DFT results

Crystal & Space group & Theory & Result \\
\hline
PtGe2 & Pnnm & Eliashberg theory (on r2SCAN's linear response, with PBEsol's spin-orbit correction) & electronic heat capacity coefficient calculated with r2SCAN, after any correction for spin-orbit interaction 3.17 mJ/(mol K²); anisotropic Migdal–Eliashberg critical temperature T_c (r²SCAN, SOC-corrected where applicable) 0.4 K; EPC constant λ 0.43; isotropic Migdal–Eliashberg critical temperature 0.4 K; London magnetic penetration depth of the defect-free crystal (r2SCAN plus any SOC correction) 60 nm; r2SCAN superconducting coherence length in the clean limit, including any spin-orbit correction 1597 nm \\
tetragonal RbIn₂Sn₂ & I4/mmm, #139 & Eliashberg theory (on r2SCAN's linear response, with PBEsol's spin-orbit correction) & electronic heat capacity coefficient calculated with r2SCAN, after any correction for spin-orbit interaction 3.51 mJ/(mol K²); anisotropic Migdal–Eliashberg critical temperature T_c (r²SCAN, SOC-corrected where applicable) 0.0 K; EPC constant λ 0.36; isotropic Migdal–Eliashberg critical temperature 0.0 K; λ_ep⟨(ħω)²⟩ in r²SCAN, including any correction for spin–orbit coupling 33 meV²; ω_log (r2SCAN, with any SOC correction) 7.4 meV \\
orthorhombic TaRh₆In₅ & Cmmm, #65 & Eliashberg theory (on r2SCAN's linear response, with PBEsol's spin-orbit correction) & electronic heat capacity coefficient calculated with r2SCAN, after any correction for spin-orbit interaction 12.56 mJ/(mol K²); anisotropic Migdal–Eliashberg critical temperature T_c (r²SCAN, SOC-corrected where applicable) 0.0 K; EPC constant λ 0.291; T_c from the isotropic Eliashberg equations using r2SCAN with any SOC correction applied 0.0 K; λ_ep⟨(ħω)²⟩ in r²SCAN, including any correction for spin–orbit coupling 59 meV²; logarithmic average phonon frequency ω_log 12.3 meV \\
rhombohedral Sr₈AgN₄ & R3̄m, #166 & r2SCAN with the coupling to phonons & electronic heat capacity coefficient calculated with r2SCAN, after any correction for spin-orbit interaction 6.91 mJ/(mol K²) \\